DFT results

Compound & Space group & Case & Functional & Remark & Shortest Cu–P bond length, q = 0 [angstrom] & Displacement of Cu from the lattice site in charge state 0 [angstrom] & Shortest Cu–P bond length, q = -1 [angstrom] & Displacement of Cu from the lattice site in charge state -1 [angstrom] & Shortest Cu–P bond length, q = -2 [angstrom] & Displacement of Cu from the lattice site in charge state -2 [angstrom] \\
\hline
Ga3AlP4 & P-43m & Cu on Ga's site, an ordered alloy & DD-RSH-CAM & this charge state isn't settled & 2.32 & 0.14 & 2.36 & 0.01 & 2.30 & 0.00 \\